{"formula": "rhombohedral MgTiF6", "sg": "R-3, #148", "case": "substitutional gold impurity at the magnesium site, 1 in 4", "xc": "r²SCAN", "total spin moment per cell [μB]": 1, "maximum atom-resolved spin moment [μB]": 0.676}
{"formula": "Ba2LaSbO6", "sg": "C2/m", "case": "Ge substituting for Sb, 1 in 4", "xc": "GGA-PBEsol", "total spin moment per cell [μB]": 1, "maximum atom-resolved spin moment [μB]": 0.158}
{"formula": "Ga2AlPAs2", "sg": "P3m1", "case": "neutral As vacancy (site 3 of 4), 48-atom cell", "xc": "HSE06", "remark": "doubtful", "total spin moment per cell [μB]": 0.500, "maximum atom-resolved spin moment [μB]": 0.039}
{"formula": "Hf3Ge3N8", "sg": "C2", "case": "Ga substituting for Ge (site 1 of 2), 1 in 6", "xc": "BEEF-vdW", "total spin moment per cell [μB]": 0.999, "maximum atom-resolved spin moment [μB]": 0.158}
{"formula": "orthorhombic YSnSe2O", "sg": "Cmme, #67", "case": "substitutional gadolinium impurity at the yttrium site, 1 in 6", "xc": "HISS", "total spin moment per cell [μB]": 6.944, "maximum atom-resolved spin moment [μB]": 6.939}
{"formula": "rhombohedral K2SrSnBr6", "sg": "R3, #146", "case": "substitutional gallium impurity at the tin site, 1 in 4", "xc": "r²SCAN", "total spin moment per cell [μB]": 1, "maximum atom-resolved spin moment [μB]": 0.387}
{"formula": "monoclinic Sr2AgAuO4", "sg": "C2/m, #12", "case": "neutral antisite silver on the strontium sublattice, 24-atom cell", "xc": "r²SCAN", "remark": "doubtful", "total spin moment per cell [μB]": 1}
{"formula": "orthorhombic MnO2", "sg": "Pnnm, #58", "case": "neutral oxygen vacancy defect, 24-atom cell", "xc": "HISS", "total spin moment per cell [μB]": 0.000, "maximum atom-resolved spin moment [μB]": 3.320}